Simulation summary

AsClV (P3m1, no. 156), under biaxial strain of +1% in the (0001) plane by PBE+D3(BJ) -> strain perpendicular to the (0001) plane -0.689 %
GaGe2SbTe5 (P3m1, no. 156), under biaxial strain of +1.5% in the (0001) plane by rev-vdW-DF2 -> strain perpendicular to the (0001) plane -1.766 %
C6TaV4W (P-6, no. 174), under biaxial strain of -1.6% in the (0001) plane by DFT-r2SCAN -> strain perpendicular to the (0001) plane 0.734 %
Cd2ZnSeTe2 (P3m1), +0.75% biaxial strain in the (0001) plane by DFT-PBEsol -> strain perpendicular to the (0001) plane -0.584 %
CSi3 (R3m, no. 160), under biaxial strain of -1.2% in the (0001) plane by DFT-PBE -> strain perpendicular to the (0001) plane 0.863 %
1T-NbSe2, under biaxial strain of -1% in the (0001) plane by PBE+D3(BJ) -> strain perpendicular to the (0001) plane 0.511 %
CuPt-ordered AsIn2P (R3m, no. 160), under biaxial strain of +1% in the (0001) plane by DFT-PBEsol -> strain perpendicular to the (0001) plane -0.620 %
27R-CSi, under biaxial strain of -2.4% in the (0001) plane by DFT-PBEsol -> strain perpendicular to the (0001) plane 0.532 %
C4Si3W (P3m1, no. 156), under biaxial strain of +0.75% in the (0001) plane by DFT-r2SCAN -> strain perpendicular to the (0001) plane -0.271 %
soda niter (NNaO3), under biaxial strain of +0.75% in the (0001) plane by DFT-PBEsol -> strain perpendicular to the (0001) plane -0.816 %
CrNiAs (P-62m), -1.2% biaxial strain in the (0001) plane by DFT-PBE -> strain perpendicular to the (0001) plane 1.217 %
Co3RuSi4 (R3, no. 146), under biaxial strain of +1% in the (0001) plane by DFT-PBE -> strain perpendicular to the (0001) plane -0.778 %
Hf2Ti2AlN3 (P63/mmc), -2% biaxial strain in the (0001) plane by DFT-r2SCAN -> strain perpendicular to the (0001) plane 1.354 %
C5Hf2NbTa2 (R-3m, no. 166), under biaxial strain of +2% in the (0001) plane by DFT-PBEsol -> strain perpendicular to the (0001) plane -1.269 %
Ti2Zr (P6/mmm, no. 191), under biaxial strain of +0.5% in the (0001) plane by DFT-PBEsol -> strain perpendicular to the (0001) plane -0.320 %
alpha-quartz O2Si (P3_221, no. 154), under biaxial strain of -2% in the (0001) plane by DFT-PBE -> strain perpendicular to the (0001) plane 0.386 %